DD-PBE0 on HSE06 geometries gives N on O's site next to Sc on Hf's site in monoclinic HfO2 in P21/c (charge +1, spin 1/2, on the O site with 3 Hf at a mean 2.08 Å, about C1 symmetry) a summed spin population Σρ(Hf) of 0.01 electrons, a summed spin population Σρ(N) of 0.79 electrons, a summed spin population Σρ(O) of 0.20 electrons and a summed spin population Σρ(Sc) of 0.00 electrons.